Computed values

1. tetragonal VMoO5 (vanadyl molybdate) [P4/n, tetragonal], +3.6% shear strain between [001] and [110]: r2SCAN meta-GGA computed band gap 0.7 eV [lab value: unstrained VMoO5 (P4/n): optical gap = 0.9 eV (direct allowed extrapolation, lower of two edges, photoacoustic spectroscopy)]
2. cubic ordered Ge0.125Si0.875 [P-43m, cubic], -3.6% biaxial strain in the (001) plane, other dimensions held: HSE06 hybrid DFT computed band gap 0.8 eV